Simulation summary

crystal, symmetry, system, functional, remark, computed energy band gap [eV]
AlSiSb, P3m1, (11-20) plane strained biaxially by -3%, SCAN, doubtful: the gap is so narrow that the bands may be crossed or inverted, 0.1